{"compound": "Y₃Os₈B₆", "space_group": "Fmmm", "method": "r²SCAN", "energy of formation [eV per atom]": -0.42}
{"compound": "Ti₄Nb₁₁Cu", "space_group": "P-43m", "method": "r²SCAN", "volume [Å³ per atom]": 17.4}
{"compound": "Sr₄GaGe", "space_group": "Cm", "system": "non-spin-polarized", "method": "r²SCAN", "energy of formation [eV per atom]": -0.40}
{"compound": "Ag₂CeBr₆", "space_group": "P-31m", "method": "r²SCAN+rVV10", "net moment [μB per atom]": 0.00}